DFT results

When MoO2Br2 adsorbed on a full inhibitor layer of bis(dimethylamino)dimethylsilane (bound by SiMe2(NMe2)2 + H* → SiC4H12N* + C2H7N; 2.1 per nm²), less one molecule per cell, on amorphous SiO2 surface bearing 4.1 OH groups per nm² (1.45 nm² supercell, gas pressure 10 Pa) is calculated with transition-state theory on HSE06-D3(BJ)//r2SCAN+rVV10 (remark: not checked against measurements; one patch of a glass that a learned potential made; the reference layer relaxed to a lower form; the slab has a lower form; with estimated vibrations), the log10 of the equilibrium fractional coverage by the intact molecule at 400 °C, ignoring reactions is -7.9.